Simulation summary

At the r²SCAN+rVV10 level, a Cl atom (bonded to Hf, and to Ti of the surface; one of 2 alike) of intact adsorbed HfCp2Cl2 on bare TiN(100) (coverage 0.86 per nm²) shows a bond length Cl-Hf of 2.48 Å, a bond length Cl-Ti (to the surface) of 2.68 Å and a height above the adsorbate-free surface's top heavy atom of 2.6 Å. At the r²SCAN+rVV10 level, a Cl atom (bonded to Hf, and to Hf of the surface; one of 2 alike) of intact adsorbed HfCl4 on clean monoclinic HfO2(001) surface (0.95 nm⁻² coverage) (remark: the surface is metastable, as it has a lower form; partly dissociated, with a bond stretched by over 18%; a bond of the surface opens) shows a bond length Cl-Hf of 2.58 Å, a bond length Cl-Hf (to the surface) of 2.57 Å and a height above the adsorbate-free surface's top heavy atom of 1.9 Å.